Crystal; Method; Effective mass of electrons [m_0]
hexagonal BN; LDA; 0.50